Calculations on the (001) Y2Nb2C3 surface [C2/m] (d_slab = 10.9 Å) with v2-sregTM yield a WF of 3.76 eV. With HSE06, we obtain for the (11-20) surface of In2Ga2PSb3 [R-3m] (9.9 Å film) a WF of 4.41 eV. With PBEsol, we obtain for a slab model of the (0001) surface of Co2AlGe2 (thickness ≈ 9 Å, indices referred to the ordered cell, Si substituted for the outermost Ge) a WF of 4.97 eV. Calculations on an atomically thin sheet of Ta5Te2 [I4/mmm] (2L) with HSE12s (remark: doubtful) yield a WF of 3.88 eV. Calculations on the (010) surface of Cu4ZnAl [C2/m] (3.5 Å film) with PBEsol yield a WF of 4.52 eV. With AM05, we obtain for the (100) Cs2RbNbOF5 surface [I4mm] (d_slab = 13.3 Å) a WF of 0.73 eV. With PBEsol, we obtain for the (101) NaFeP surface [P4/nmm] (d_slab = 9.8 Å) a WF of 4.08 eV. With rMS-RPBEl, we obtain for a slab model of the (100) surface of Ta4W (film thickness ~7 Å, {210}-oriented with respect to the parent cubic axes, Mo in place of the outermost Ta) a WF of 3.93 eV.